In the lab, unstrained LaGe2 (ThSi2 type (tI12), I41/amd) shows a band gap of 0 eV (a metal, no gap). At the AM05 level, LaGe2 (I41/amd) (on the lattice of LaSi2) shows a theoretical band-gap energy of 0.00 eV. At the r2SCAN+rVV10 level, MgCoSb (F-43m, cubic) shows a theoretical band-gap energy of 0.00 eV. According to r2SCANh, MgZn5S3Se3 (P3m1, trigonal) (at the lattice parameters of CdZn5S3Se3) has a theoretical Eg (direct) of 2.600 eV. According to AM05, Tl2SbBi (I-42d, tetragonal) (remark: doubtful: it includes the strain energy of another functional's geometry) has a ΔEf of 0.17 eV per atom. According to PET-OMAD-S (machine-learned potential), BaCaCuAg (Amm2) has a K0 of 29 GPa. At the HISS level, MoW3Se8 (P-6m2, hexagonal) shows a theoretical Eg (direct) of 1.962 eV. At the LDA level, InAl2P2As (P3m1, trigonal) shows an average electron effective mass of 0.34 m_e. At the r²SCAN level, LiMgPtSb (F-43m, cubic) shows a lowest optical phonon frequency at Γ (imaginary shown as negative) of 82.06 cm^-1. According to HSE06, Zn5S3Te2 (I-4m2) has a theoretical band-gap energy of 2.11 eV. At the PBEsol level, BaIn2P2 (R-3m, rhombohedral) shows a ΔEf of -0.61 eV per atom. According to GAM, La2P (Pnnm, orthorhombic) has a near-Fermi-level density of states (DOS, window half-width ≈ 0.2 eV) of 1.811 states/eV per atom. At the LDA level, BaCaW2O8 (I-4, tetragonal) (remark: doubtful) shows a hole effective mass (harmonic mean over directions) of 2.252 m_e. According to PET-OMat-S (machine-learned potential), CaHfIr (P4/nmm, tetragonal) (remark: without LO-TO splitting) has a maximum zone-center phonon frequency (no LO-TO splitting) of 180 cm^-1. At the PBEsol level, Ca2SSe (R-3m, rhombohedral) (under biaxial strain of +0.75% in the (0001) plane) shows a lowest optical phonon frequency at Γ (imaginary shown as negative) of 148.3 cm^-1, a one-third of the trace of the high-frequency dielectric tensor of 5.521, an orientation-averaged phonon thermal conductivity at room temperature of 9.022 W/m-K, a lattice contribution to the thermal conductivity normal to the c axis at room temperature of 9.079 W/m-K, a phonon thermal conductivity along the c-axis at room temperature of 8.906 W/m-K and a κl,avg (300 K, no isotope scattering) of 9.519 W/m-K. According to r²SCAN, CoNi2 (I4/mmm, tetragonal) (under biaxial strain of +0.5% in the (001) plane) has a relative change in the (001) interplanar spacing of -0.533 %. At the PET-MAD-S 1.6 (machine-learned potential) level, Ta2PtAl3 (R-3m) shows an elastic stiffness coefficient c44 of 106.3 GPa, a ν_VRH of 0.241, a polycrystalline longitudinal sound velocity of 5.377 km/s, a transverse acoustic velocity vT in polycrystalline form of 3.141 km/s and a Debye temperature derived from elastic moduli of 416.6 K. At the r²SCAN level, BaLaZnNbO6 (P1, triclinic) shows a Debye temperature derived from elastic moduli of 423.5 K. At the HLE16 level, RbTlS5 (Cm, monoclinic) shows a hole effective mass (harmonic mean over directions) of 2.491 m_e. At the PET-OMAD-S (machine-learned potential) level, LuTlS2 (R-3m, rhombohedral) shows a volume of 23.8 Å³ per atom. According to HSEsol, Ti2CoIn (F-43m, cubic) (remark: doubtful) has a maximum site-projected spin moment of 1.628 μ_B. In the lab, In2Ge2O7 (C2/m) shows a band gap of 4.43 eV. At the MGGAC level, thortveitite-type In2Ge2O7 shows a theoretical Eg (direct) of 3.172 eV. At the PBEsol level, AgInSn (P6_3mc, hexagonal) (remark: without LO-TO splitting) shows a maximum zone-center phonon frequency (no LO-TO splitting) of 138 cm^-1. According to AK13, InAl3P2As2 (Amm2) (+1.2% uniaxial strain along [100]) has a theoretical band-gap energy of 2.28 eV. At the HSE06 level, CsRb2InI6 (R3) (on the lattice of CsRb2YI6) shows a theoretical band-gap energy of 2.80 eV. At the HSE06+BSE level, YScGe2O7 (C2) (-2.4% biaxial strain in the (001) plane, other dimensions held) shows a BSE refractive index at 589 nm of 1.938. At the PBEsol level, Y2TaNbO8 (P2, monoclinic) shows a one-third of the trace of the high-frequency dielectric tensor of 4.838 and a long-wavelength index of refraction (isotropic average) of 2.200. At the r²SCAN level, YSnSb2 (P4/mmm) shows a ρ_calc of 6.216 g/cm³, a mean nearest-neighbour (NN) spacing of 3.079 angstrom, a mean Sn–neighbor distance (6 nearest neighbors) of 3.112 angstrom and a mean Y–neighbor distance (6 nearest neighbors) of 3.112 angstrom. According to PBEsol, V5Al (Cmmm, orthorhombic) (external pressure of 15 GPa) has a lowest optical phonon frequency at Γ (imaginary shown as negative) of 159.1 cm^-1. At the PBEsol level, CaCN2 (P63/mmc) shows a theoretical Eg (direct) of 3.493 eV. According to LDA, MgScGaS4 (Imma, orthorhombic) (at the lattice parameters of MgScInS4) has a theoretical band-gap energy of 0.24 eV. According to r²SCAN, NaAl2S3I (Cm, monoclinic) ((001) in-plane biaxial strain of -2.25%, no out-of-plane cell relaxation) has a lowest optical phonon frequency at Γ (imaginary shown as negative) of 40.24 cm^-1, a one-third of the trace of the high-frequency dielectric tensor of 3.798 and a long-wavelength index of refraction (isotropic average) of 1.949. At the r2SCAN+D3(BJ) level, VClBr3 (Pmn2_1, orthorhombic) (external pressure of 4 GPa) shows a distance from V to its farthest first-shell neighbor of 2.263 angstrom and a relative volume variation of -20.55 %.